We ran HISS on ordered CdS₀.₇₅Se₀.₂₅ in No. 139 (-1% uniaxial strain along [100]) and found that its calculated bandgap is 1.22 eV.